Calculated properties

ordered Sn0.25Ge0.75Se [#6] was studied in LDA (remark: without LO-TO splitting), where its highest phonon wavenumber at q = 0 (without LO–TO splitting) equals 215 cm-1.

Within PBEsol, Zn3PdRh2 [#123] (at a pressure of 8 GPa) (remark: without LO-TO splitting) is found to have a highest phonon wavenumber at q = 0 (without LO–TO splitting) of 250 cm-1.

PtPdAgZn [Pmmm] was studied in HSE06 (remark: without LO-TO splitting), where its highest phonon wavenumber at q = 0 (without LO–TO splitting) equals 211 cm-1.

Within r2SCAN+D3(BJ), GaAcSrO4 [#107] (remark: without LO-TO splitting) is found to have a highest phonon wavenumber at q = 0 (without LO–TO splitting) of 635 cm-1.

BaSbAs [Amm2] was studied in PET-MAD-S 1.6 (machine-learned potential) (remark: without LO-TO splitting), where its highest phonon wavenumber at q = 0 (without LO–TO splitting) equals 210 cm-1.

Within HSE06, Al2AuNb [#123] (remark: without LO-TO splitting) is found to have a highest phonon wavenumber at q = 0 (without LO–TO splitting) of 324 cm-1.

Within PET-MAD-S 1.6 (machine-learned potential), GaAgSrN [#129] (remark: without LO-TO splitting) is found to have a highest phonon wavenumber at q = 0 (without LO–TO splitting) of 754 cm-1.

SnCu3 [#194] was studied in r2SCAN (remark: without LO-TO splitting), where its highest phonon wavenumber at q = 0 (without LO–TO splitting) equals 224 cm-1.

Ca2MgTe3 [Cc] was studied in r2SCAN (remark: without LO-TO splitting), where its highest phonon wavenumber at q = 0 (without LO–TO splitting) equals 242 cm-1.

TaAlCa2O6 [#225] was studied in r2SCAN+D3(BJ) (remark: without LO-TO splitting), where its highest phonon wavenumber at q = 0 (without LO–TO splitting) equals 937 cm-1.

Within LDA, NiPt2Ru3 [#123] (+1.5% biaxial strain parallel to (100)) (remark: without LO-TO splitting) is found to have a highest phonon wavenumber at q = 0 (without LO–TO splitting) of 239 cm-1.

Mo2ZrN3 [#187] was studied in PET-OMAD-S (machine-learned potential) (remark: without LO-TO splitting), where its highest phonon wavenumber at q = 0 (without LO–TO splitting) equals 612 cm-1.

Within PBEsol, PdFe3B2 [#42] (remark: without LO-TO splitting) is found to have a highest phonon wavenumber at q = 0 (without LO–TO splitting) of 520 cm-1.

CdCu2SiSeTe3 [#8] (-2% uniaxial deformation along [100]) was studied in r2SCAN (remark: without LO-TO splitting), where its highest phonon wavenumber at q = 0 (without LO–TO splitting) equals 371 cm-1.

Within PBEsol, Lu2LiO3H [#71] (fixed LiLa2O3H cell) (remark: without LO-TO splitting) is found to have a highest phonon wavenumber at q = 0 (without LO–TO splitting) of 1405 cm-1.

SnHf2Te3H6 [#8] was studied in PBEsol (remark: without LO-TO splitting), where its highest phonon wavenumber at q = 0 (without LO–TO splitting) equals 1212 cm-1.

CuRb3I2 [#71] (+1.5% biaxial strain parallel to (001)) was studied in r2SCAN (remark: without LO-TO splitting), where its highest phonon wavenumber at q = 0 (without LO–TO splitting) equals 78 cm-1.

HgBaAsH [#129] was studied in HSE03 (remark: doubtful: it relaxed to a cell whose proportions differ from the given one's by over 8%; without LO-TO splitting), where its highest phonon wavenumber at q = 0 (without LO–TO splitting) equals 763 cm-1.

IrZr5 [#65] was studied in HSE06 (remark: without LO-TO splitting), where its highest phonon wavenumber at q = 0 (without LO–TO splitting) equals 218 cm-1.

TlKRb2I4 [#10] was studied in PBEsol (remark: without LO-TO splitting), where its highest phonon wavenumber at q = 0 (without LO–TO splitting) equals 109 cm-1.

Within vdW-DF2, YInTe2 [#160] (fixed InBiTe2 cell) (remark: without LO-TO splitting) is found to have a highest phonon wavenumber at q = 0 (without LO–TO splitting) of 148 cm-1.

Within PBEsol, CdCu2SiSSe3 [#8] (+0.8% uniaxial deformation along [100]) (remark: without LO-TO splitting) is found to have a highest phonon wavenumber at q = 0 (without LO–TO splitting) of 452 cm-1.

Within MACE-MPA-0 (machine-learned potential), AlHf2Ti [P4/mmm] (remark: without LO-TO splitting) is found to have a highest phonon wavenumber at q = 0 (without LO–TO splitting) of 241 cm-1.

Ru3CN2 [#38] was studied in HSE06 (remark: without LO-TO splitting), where its highest phonon wavenumber at q = 0 (without LO–TO splitting) equals 720 cm-1.

Within PBEsol, AuBa2 [#164] (remark: without LO-TO splitting) is found to have a highest phonon wavenumber at q = 0 (without LO–TO splitting) of 90 cm-1.

Within r2SCAN, AgCo2Zr2 [#71] (remark: doubtful: the cells may be in different spin or electronic states, so their differences needn't come from the stated change; without LO-TO splitting) is found to have a highest phonon wavenumber at q = 0 (without LO–TO splitting) of 305 cm-1.

Within r2SCAN, Rb2CdGeS4 [I-4] (remark: without LO-TO splitting) is found to have a highest phonon wavenumber at q = 0 (without LO–TO splitting) of 380 cm-1.

In4NP2As [#8] was studied in GFN1-xTB (tight binding) (remark: without LO-TO splitting), where its highest phonon wavenumber at q = 0 (without LO–TO splitting) equals 403 cm-1.

SnCaF6 [#149] was studied in r2SCAN (remark: without LO-TO splitting), where its highest phonon wavenumber at q = 0 (without LO–TO splitting) equals 595 cm-1.

Ta2WO8 [Cm] was studied in r2SCAN (remark: without LO-TO splitting), where its highest phonon wavenumber at q = 0 (without LO–TO splitting) equals 998 cm-1.

Within PBEsol, merenskyite (palladium ditelluride) (+1% uniaxial deformation along [11-20]) (remark: without LO-TO splitting) is found to have a highest phonon wavenumber at q = 0 (without LO–TO splitting) of 184 cm-1.

Within LDA, ordered In0.2Al0.8Sb [#82] (remark: without LO-TO splitting) is found to have a highest phonon wavenumber at q = 0 (without LO–TO splitting) of 317 cm-1.